With r2SCAN, we obtain for an In atom (bonded to 5 O; 2.88 Å from the defect) at interstitial H (charge -1; as a hydroxyl; nearest metals Zn at 2.5 Å, Zn at 2.5 Å, In at 2.7 Å, In at 2.9 Å and Zn at 3.0 Å) in amorphous In-Zn oxide (In:Zn = 1:2) (remark: not checked against measurements; a learned potential made the glass; it may ionize in a larger cell; metals trap two of the electrons, and in HSE06 such forms are almost never as stable as charge +1; includes a lasting rearrangement of the glass; without the cell's charged background, about 0.2 eV higher per unit of positive charge; with the core hole its sign may differ) an initial-state ΔBE(In 1s) vs. the In mean in the defect-free film of 0.15 eV and a change in the atom's initial-state In 1s binding energy on introducing the defect of -0.12 eV.

With r2SCAN + Landauer transport, we obtain for Cu at the Σ19 (331)[11̄0] symmetric-tilt GB of fcc Al (at interstitial sites, 2.88 atoms nm⁻² of solute) (remark: this method missed its lab check on pure metals' clean boundaries; may not be converged) a ΔRA relative to the clean boundary of 0.056 fΩ m², a RA product of 0.429 fΩ m², an electron reflection coefficient R (mean) of 37.1 % and a Landauer conductance per unit area of 0.8642 ×10¹⁵ S/m².